Task: estimate the HISS result for PdAu2InSb (P3m1) (remark: doubtful: it relaxed to a cell whose proportions differ from the given one's by over 8%).
Answer: lowest optical phonon at the zone centre (negative if imaginary) 45.03 cm⁻¹

Task: estimate the PBEsol result for Pd₃SnSe₅ (R3).
Answer: lowest optical phonon at the zone centre (negative if imaginary) 83.14 cm⁻¹

Q: What does SG4 give for BeAgAuGeS₄ (I4̄)?
A: The lowest optical phonon at the zone centre (negative if imaginary) is -35.99 cm⁻¹.

Q: What does r2SCAN give for In₄P₃Sb (R3m)?
A: The lowest optical phonon at the zone centre (negative if imaginary) is 33.43 cm⁻¹.